Computed values

Crystal; Symmetry; System; Functional; Result
VHfO4; -; slab model of the (001) surface, approximately 10 Å in thickness, {110}-oriented with respect to the parent tetragonal axes; DFT (LDA); work function Φ 7.2 eV
SnPb7Se3Te5; P1, #1; Na_Pb (site 2 of 7), 1 in every 14 substituted; DFT-r2SCAN; "calculated widest DOS gap near the Fermi level EF 0.590 eV; calculated energy separation between the highest filled and lowest empty states 0.000 eV"